Calculated properties

AlCl2* → AlCl* + Cl* on the Al-terminated NiAl(100) surface was studied in rev-vdW-DF2, where its stretched Al-Cl bond length in the TS geometry (bond breaking) equals 3.02 Å, its imaginary frequency of the transition state (magnitude, rigid slab) equals 90 cm⁻¹, its Q_ads^TS (Bader, net) equals -1.11 e and its ZPE correction to E_a,fwd equals -0.01 eV.